DFT results

We ran HSE on Sc<sub>3</sub>Ir<sub>2</sub>Cu(110) (space group No. 123) (6.7 Å film) and found that its vacuum work function is 3.9 eV.
When NbMoSe<sub>4</sub> (space group No. 8) is calculated with rev-vdW-DF2, the cell volume per atom is 21 A^3/atom.
We ran LDA on ordered Si<sub>0.5</sub>Sn<sub>0.5</sub>(100) (space group No. 53) (8.3 Å film, hydrogen-capped) (remark: doubtful: it includes the strain energy of another functional's geometry) and found that its surface energy referenced to the bulk and molecular H<sub>2</sub> is 0.034 J/m^2.
We ran r²SCAN on Ga<sub>13</sub>CN (space group No. 160) and found that its formation energy from the elements is 0.1 eV/atom.
When a substitutional Pt impurity at the vanadium site (Pt<sub>V</sub>) in VSe (space group No. 63) (1 in 16) is calculated with r2SCAN+D3(BJ) (remark: doubtful: it includes the strain energy of another functional's geometry), the energy of substitution is 2.9 eV.
We ran HSE on the (001) surface of Zr2Ti2N3 (space group C2/m) (10.2 Å film) and found that its calculated band-gap energy is 0.0 eV.
We ran r2SCAN+SOC on a substitutional Ti impurity at the Si site (Ti<sub>Si</sub>) in alpha-FeSi<sub>2</sub> (1 in 16) and found that its energy of substitution is 0.1 eV.
We ran r²SCAN on Sc<sub>2</sub>ZnAl<sub>3</sub>(10-10) (space group No. 194) (13.8 Å film) and found that its average distance from each atom to its closest neighbor is 2.761 Å, its slab thickness between the outermost nuclei is 12.68 Å and its smallest interatomic separation is 2.502 Å.
We ran r2SCAN+rVV10 on a substitutional Nb impurity at the Ti site (Nb<sub>Ti</sub>) in ordered Hf<sub>0.5</sub>Ti<sub>0.5</sub>Se<sub>1.5</sub>Te<sub>0.5</sub> (space group No. 11) (1 in 4) and found that its DOS within ~0.4 eV of E<sub>F</sub> is 0.392 states/eV per atom.
We ran PET-MAD-S 1.6 (machine-learned potential) on NaMg<sub>2</sub>InSe<sub>4</sub> (space group No. 121) and found that its lowest zone-centre optic mode frequency (negative when imaginary) is 66.80 cm⁻¹.
When Ir substituting for In in TiAl3-type Pd3In (space group I4/mmm) (1 in 8) is calculated with GGA-PBEsol, the DOS within ~0.4 eV of E<sub>F</sub> is 0.757 states/eV per atom.
We ran MGGAC on Ti<sub>5</sub>Ru<sub>4</sub>Al(110) (space group No. 123) (8.7 Å film) and found that its DOS within ~0.2 eV of E<sub>F</sub> is 0.662 states/eV per atom.
When HfZrI3BrCl2 (space group P1) is calculated with r2SCAN+D3(BJ), the average distance from Br to its 2 nearest neighbors is 2.690 Å.
We ran LDA on a substitutional P impurity at the S site (P<sub>S</sub>) in CoTeS<sub>2</sub> (space group No. 166) (25% P) and found that its DOS within ~0.4 eV of E<sub>F</sub> is 0.647 states/eV per atom.
When a neutral Li interstitial defect (Li<sub>i</sub>) in fluorite PuO<sub>2</sub> (24-atom cell, O-rich) is calculated with r²SCAN (remark: doubtful: it includes the strain energy of another functional's geometry), the defect formation enthalpy ΔH<sub>f</sub> is -1.1 eV.
When a substitutional N impurity at the O site (N<sub>O</sub>) in GdSnO (space group No. 129) (1 in 8) is calculated with GGA-PBEsol, the DOS within ~0.4 eV of E<sub>F</sub> is 0.289 states/eV per atom, the spin polarisation of the electronic states near the Fermi level is 3.40 %, the total spin moment m<sub>s</sub> of the cell is 55.73 Bohr magnetons and the largest on-site spin moment is 6.824 Bohr magnetons.